TiSn₃S₄Te₄ (C2/m) was studied in DFT (LDA), where its density of states within about 0.4 eV of the Fermi level equals 0.417 states/eV per atom.
Within hybrid DFT (HSE06), YBCO-124 (Ba2YCu4O8) is found to have a density of states within about 0.4 eV of the Fermi level of 0.159 states/eV per atom.
Ni₃Sn₇ (Im-3m) was studied in DFT (r2SCAN) (remark: doubtful), where its density of states within about 0.4 eV of the Fermi level equals 0.483 states/eV per atom.
Within DFT (r2SCAN), TaPd (P4/mmm) is found to have a density of states within about 0.4 eV of the Fermi level of 0.682 states/eV per atom.
A neutral In-on-Hf antisite in Hf2Zr2Co2In5 (P2/m) (33-atom cell) was studied in rev-vdW-DF2, where its density of states within about 0.4 eV of the Fermi level equals 0.548 states/eV per atom.
Cl incorporated on the I sublattice (site 2 of 3) in La₆Ge₃I₅ (P-1) (1-in-10 replacement) was studied in rev-vdW-DF2, where its density of states within about 0.4 eV of the Fermi level equals 0.254 states/eV per atom.
V2FeCoPtNi3 (Imm2) was studied in DFT (r2SCAN), where its density of states within about 0.4 eV of the Fermi level equals 0.733 states/eV per atom, its spin polarisation near the Fermi level equals -7.88 %, its largest spin moment on one atom equals 3.140 μB and its energy of mixing from V2Fe2PtNi3 and V2Co2PtNi3 in the I4mm structure equals -24.45 meV/atom.
Within vdW-DF-cx, SrLaRh₂N₂ (P-4m2) is found to have a density of states within about 0.4 eV of the Fermi level of 0.397 states/eV per atom.